bare β-Si3N4(0001), N atom (bonded to H and 2 C, and to Si of the surface; donating an H bond to N) of intact adsorbed HNMe2, coverage 0.67 per nm² by r2SCAN ΔSCF on r2SCAN+rVV10 geometries (remark: not checked against measurements; the surface is metastable, as it has a lower form) -> core-level N 1s binding-energy shift (relative to N bonded to H and 2 C in gaseous HNMe2) 1.40 eV, initial-state part of the N 1s shift (relative to N bonded to H and 2 C in gaseous HNMe2) 3.30 eV, final-state (screening) part of the N 1s shift (relative to N bonded to H and 2 C in gaseous HNMe2) -1.90 eV
coherent epitaxial Ni film on Pd(100), 2-monolayer film by r2SCAN+rVV10 (remark: the slab's magnetism may be an artefact) -> work function Φ 4.67 eV, min. distance, first deposited layer to substrate palladium atoms 2.59 angstrom, mean Bader charge per first-layer atom 0.14 e, absolute value of the Hirshfeld-projected spin moment per atom, top layer 0.90 μ_B, d-band center of the topmost atomic layer (EF = 0) -1.60 eV
gas-phase reaction Mo(thd)3 + NH3 → Mo(NH2)(thd)2 + Hthd, thd: 2,2,6,6-tetramethyl-3,5-heptanedionato by ωB97M(2)//PBE0-D3(BJ) (remark: not checked against measurements) -> ΔH(298 K) of reaction 176.3 kJ/mol
Ca/W co-doped tetragonal Hf0.5Zr0.5O2 (P42/nmc) with 6.25% Ca and 6.25% W on the cation sites, zero external stress, random alloy modelled by one Hf14Zr14Ca2W2O64 SQS by r2SCAN+rVV10 (remark: not checked against measurements; the tetragonal cell is distorted, and is tetragonal only on average) -> bulk modulus (Voigt–Reuss–Hill average) 180 GPa, Hill shear modulus, GH 59 GPa
clean a-InGaZnO4 slab, C atom (in C2H6Al; bonded to 3 H and Al) of reacted AlMe3 (split into C2H6Al (on O and Zn) and CH3 (on In)), coverage 0.86 × 10¹⁴ cm⁻² by HSE06 ΔSCF on r2SCAN+rVV10 geometries (remark: its lab check passed, but had no case like this; one small patch, and a learned potential made the glass; other products may be lower) -> C 1s core ionization energy (relative to the vacuum level of the surface with no adsorbate, calibrated using one experimental peak) 289.15 eV
free-standing 2H-WS2 monolayer with an adsorbed Ti atom by r2SCAN+rVV10+SOC (remark: such values missed their lab check) -> (+2/+1) thermodynamic transition level above the valence band edge -0.27 eV, (+2/+1) thermodynamic transition level below the conduction band edge 1.98 eV, (+2/+1) transition level referenced to vacuum -5.99 eV
RuAl (ruthenium aluminide) (Pm-3m, No. 221), step running along the [001] direction on the (110) facet, 1 ML step without reconstruction, from vicinal (430) (w_terrace = 14.7 Å), 2nd most stable step-edge termination at mid-range μ in PBEsol, CN_min = 8 (Ru), ΔN_Al = −0.5 per period referenced to bulk and terraces by LDA on rescaled PBEsol geometries (remark: the same calculation in r2SCAN+rVV10 missed its lab check; the unreconstructed terrace may be unstable against steps) -> step formation energy per period at chemical potentials midway between the elemental limits 1375 meV, ledge energy per unit length at the centre of the chemical potential window set by the pure elements 464.2 meV/Å, formation energy per step period at the chemical potential of elemental ruthenium 1060 meV, formation energy per step period at the chemical potential of elemental aluminum 1689 meV
methylated amorphous SiO2 with 2.8 Si-CH3/nm² and 1.4 OH/nm² (model of SiOCH), bis(ethylcyclopentadienyl)ruthenium adsorbed on a full inhibitor layer of HCOOH (bound by HCOOH + OH* → CHO2* + H2O; 1.4 per nm²), less one molecule per cell,, 1.45 nm² surface unit cell by transition-state theory on rev-vdW-DF2//r2SCAN+rVV10 (remark: not checked against measurements; one patch of a glass that a learned potential made; the slab may have a lower form; with estimated vibrations) -> log10 of the rate coefficient for molecular desorption in s⁻¹ at 150 °C 12.6
gas-phase dissociative electron attachment e⁻ + AlH3(NMe3) → AlH2(NMe3)⁻ + H by r2SCAN-D4//ωB97X-D3(BJ) (remark: not checked against measurements) -> thermodynamic threshold (T = 0 K) 3.45 eV
Ga_Se defect in a free-standing 2H-WSe2 monolayer by r2SCAN+rVV10 (remark: such values missed their lab check) -> (+1/0) thermodynamic transition level above the valence band edge 0.31 eV, (+1/0) thermodynamic transition level below the conduction band edge 1.39 eV, (+1/0) transition level referenced to vacuum -5.03 eV, (0/-1) thermodynamic transition level above the valence band edge 0.92 eV, (0/-1) thermodynamic transition level below the conduction band edge 0.78 eV, (0/-1) transition level referenced to vacuum -4.42 eV
HfB2 (hafnium diboride) (P6/mmm, No. 191), γ-line for a rigid shift of 1/3[11-20] on the (0001) plane, interplanar spacing 1.74 Å at the slip plane by r2SCAN meta-GGA (remark: not checked against measurements) -> γ_usf with in-plane atomic positions held fixed and relaxation along the plane normal 3596 mJ/m², normalised shear displacement at the peak of the γ-line, out-of-plane relaxation only 0.5, maximum restoring stress, relaxation along the plane normal only 40.74 GPa
elementary step CHCHC(CHC)CHCH* + * → CHCHC(CHC)CHC* + H* on Co(0001) by r2SCAN+rVV10//rev-vdW-DF2 (remark: not checked against measurements; its magnetic state may differ from rev-vdW-DF2's) -> energy change of the surface reaction, each species adsorbed on its own 0.11 eV
α-germanium monotelluride (R3m, No. 160), magnesium interstitial by DD-RSH-CAM -> shortest Mg–Te separation, defect charge +2 2.77 angstrom
non-crystalline In–Ga–Zn oxide with [In]:[Ga]:[Zn] = 1:1:2, In atom (bonded to 6 O; 3.71 Å from the defect) at interstitial H (charge -1; as H on metal; nearest metals Zn at 1.7 Å, Zn at 1.9 Å, In at 2.2 Å, Zn at 2.7 Å and Ga at 3.5 Å) by HSE06 on r2SCAN geometries (remark: such values missed their lab check, which had only other elements; a learned potential made the glass; usually not the lowest form at this charge) -> indium-115 quadrupolar coupling C_Q 198 MHz
dissociation of [Ga(C6H4O2)(H2O)4]⁺ into [Ga(C6H4O2)(OH)(H2O)3] and H⁺ in aqueous solution, ligand, in any protonation state: catecholate by r2SCAN-D4/SMD//B3LYP-D4 with no outer waters and a literature proton hydration energy (remark: the same calculation in ωB97M-V/SMD missed its lab check; the method's mean absolute error on like measurements is 4.0 log units) -> dissociation constant (pKa, 25 °C) 1.5
clean Si(001)-(2×1) with a subsurface Sn atom under the reaction site, reaction BH3(g) → BH2* + H* (dissociative adsorption) at the two atoms of one dimer (bare Si and bare Si), surface cell area 2.36 nm² by r2SCAN+rVV10 -> B-Si bond length of the newly formed bond in the product 1.94 angstrom, H-Si bond length of the newly formed bond in the product 1.50 angstrom